| formula | case | functional | remark | EFS relative to neutral DB + H2O(g) [eV] |
|---|---|---|---|---|
| Ge dangling bond back-bonded to three Ge atoms near the GeO2/Ge(001) interface | 0.9 Å into the Ge from interface 1, total charge 0, reaction: Ge• + H2O → Ge-OH + H | LC-ωPBE | one path at one site in one model; the bonds that change differ from those named; the released atom ends up bonded, not free; an end point may not be fully relaxed; may include a change elsewhere in the stack; the path dips below its end; not checked against measurements | 1.23 |